Simulation summary

Formula; Space group; Functional; Result
Mg2HfSnN4; P2/m; r2SCAN; 46 component of the elastic stiffness tensor in Voigt notation -38.3 GPa
Pd6AlSb; P4/mmm, tetragonal; HSE06; computed E_gap with SO coupling 0.00 eV
La2IrAgGe4; Amm2; r2SCAN; "Bader partial charge averaged over La sites 1.57 e; Bader partial charge averaged over Ir sites -1.23 e; Bader partial charge averaged over Ag sites -0.57 e; Bader partial charge averaged over Ge sites -0.33 e"
LaIr2As2; P4/nmm, tetragonal; r2SCAN; ρλ figure of merit along the worst transport axis 30.5 ×10⁻¹⁶ Ω m²